Calculated properties

CaBiS₂Cl (space group C2/m) by WC -> E_form -1.44 eV atom⁻¹
GaAl6P3As4 (space group C2/m) by LDA (remark: doubtful: it includes the strain energy of another functional's geometry) -> E_form -0.27 eV atom⁻¹
AlB₂P₂As (space group I-4m2) by SCAN -> E_form -0.26 eV atom⁻¹
TaMoW₃ (space group I4mm) by PBEsol -> E_form -0.08 eV atom⁻¹